We ran DFT-r2SCAN on heavily magnesium-doped 4H-SiC (P6_3mc) with 1.56% silicon-site substitution (7.6×10²⁰ cm⁻³) (periodic array of neutral dopants, site beside 4 C (quasi-cubic), at the undoped r2SCAN lattice, a competing form, moved to the site beside 4 C (hexagonal), site symmetry 3m) (remark: not checked against measurements) and found that its energy above the most stable configuration (3m site symmetry) is 0.05 eV, its average first-shell distance around magnesium is 2.098 Å, its minimum nearest-neighbour distance of Mg is 2.094 Å, its length of the longest bond between magnesium and its nearest neighbours is 2.109 Å, its Mg displacement from the substitutional site is 0.00 Å and its total moment μ_tot per dopant is 2 μ_B.

We ran DFT-r2SCAN on zinc-blende SiC (3C, F-43m) with 6.25% S substitution on the Si sublattice (3.0×10²¹ dopants/cm³) (periodic array of neutral dopants, at the undoped r2SCAN lattice, a competing form, site symmetry -43m) (remark: not checked against measurements) and found that its energy above the most stable configuration (3m site symmetry) is 0.30 eV, its average first-shell distance around sulfur is 1.828 Å and its S displacement from the substitutional site is 0.00 Å.